compound	space group	experiment	functional	remark	formation energy [eV per atom]
Hf2IrAl3	R-3m	-	LDA	-	-0.71
InB3Sb2As2	Cm	-	r²SCAN+SOC	doubtful: it includes the strain energy of another functional's geometry	0.33
La3Cd2Sn2	Immm	-	rev-vdW-DF2	doubtful: it includes the strain energy of another functional's geometry	-0.59
Ra3SrO4	Cmmm	-	optPBE-vdW	-	-2.64
Hf2TaC2N	I4mm	-	LDA	doubtful: it includes the strain energy of another functional's geometry	-1.43
Al3BN3Sb	P3m1	-	r2SCAN	-	-0.71
HfPd2Te6	R-3	-	PET-OMAD-S (machine-learned potential)	-	-0.38
Ag3TlBi2O6	C2/m	-	HSE06	-	-0.57
Cs3RbBr3I	Amm2	-	WC	doubtful: it includes the strain energy of another functional's geometry	-1.83
Ba2PtSe	P4/mmm	-	TM	-	-1.24
Ti2Nb4Ni5Ru	I4mm	-	r2SCAN	-	-0.24
Ag2SnGeBr6	R3	-	WC	doubtful: it includes the strain energy of another functional's geometry	-0.59
Cr2CP2	R-3m	-	vdW-DF-cx	-	-0.20
MgInAlO4	R3m	-	PBEsol	-	-2.46
In2Ga2BAs5	I-4m2	-	GAM	-	0.06
CsCl-type VFe	-	-	PBEsol	-	-0.17
Zr3Sb2O3	Cmcm	-	LDA	doubtful: it includes the strain energy of another functional's geometry	-1.92
MgHgSiGeAs4	I-4	-	HSE06	-	-0.22
La2CuAu	Amm2	-	r2SCAN	-	-0.52
NbVAl2	I4/mmm	-	MS2	doubtful: it includes the strain energy of another functional's geometry	-0.28
SiO2	I-4	SiO2 (cristobalite): formation enthalpy = -909.5 kJ/mol (298 K, marked uncertain)	MACE-MPA-0+D3(BJ) (machine-learned potential)	doubtful	-2.98
SrLaNb2O6	I-42m	-	WC	doubtful: it includes the strain energy of another functional's geometry	-2.90
BaCaAs2	P-6m2	-	PET-OMat-S+D3(BJ) (machine-learned potential)	-	-1.05
Ti2NiPd5	I4/mmm	-	LDA	doubtful: it includes the strain energy of another functional's geometry	-0.61
CaHgSe2	R-3m	-	PBEsol+D3(BJ)	-	-1.02
TaTiRu10	Imm2	-	TM	doubtful: it includes the strain energy of another functional's geometry	-0.10
BaAg5	F-43m	-	PET-OMat-S (machine-learned potential)	-	-0.11
SrPt3P	I4mm	-	r2SCAN	-	-0.90
RbCsZn2P2	P-3m1	-	r²SCAN+rVV10	-	-0.55
Ba5SrO2Se4	C2/m	-	SevenNet-l3i5 (machine-learned potential)	-	-2.14
Na2TiTeO6	Fm-3m	-	LDA	doubtful: it includes the strain energy of another functional's geometry	-2.16
CdPb4S2Se3	Imm2	-	r2SCAN	-	-0.49